Computed values

compound & symmetry & theory & result \\
\hline
Pb$_3$Zr$_5$ & #193 & r²SCAN & unscreened free-carrier plasma energy ħω_p 2.41 eV; lowest unscreened intraband plasma energy over electric-field directions 1.96 eV; first (lowest) plasmon energy 15.58 eV; solar-weighted absorptance of an optically thick sample 49 %; visible light transmission (VLT) through a 10 nm film 24 %; spectral width of the indefinite-permittivity range 0.00 eV \\
GaAu$_4$Ag$_2$ & #65 & r²SCAN & unscreened free-carrier plasma energy ħω_p 5.98 eV; lowest unscreened intraband plasma energy over electric-field directions 4.88 eV; negative of the ratio of the real to the imaginary part of the permittivity at 633 nm 0.96; solar-weighted absorptance of an optically thick sample 26 %; visible light transmission (VLT) through a 10 nm film 31 %; spectral width of the indefinite-permittivity range 0.00 eV \\
ordered Ti$_2$Ga$_{0.5}$Al$_{0.5}$ & #123 & r²SCAN & unscreened free-carrier plasma energy ħω_p 3.61 eV; lowest unscreened intraband plasma energy over electric-field directions 1.59 eV; first (lowest) plasmon energy 16.83 eV; negative of the ratio of the real to the imaginary part of the permittivity at 633 nm 0.08; solar-weighted absorptance of an optically thick sample 43 %; visible light transmission (VLT) through a 10 nm film 21 % \\
Sn$_3$Ni$_2$Mg$_3$ & #63 & r²SCAN & unscreened free-carrier plasma energy ħω_p 4.87 eV; lowest unscreened intraband plasma energy over electric-field directions 4.10 eV; first (lowest) plasmon energy 13.97 eV; negative of the ratio of the real to the imaginary part of the permittivity at 633 nm 0.04; solar-weighted absorptance of an optically thick sample 38 %; visible light transmission (VLT) through a 10 nm film 22 % \\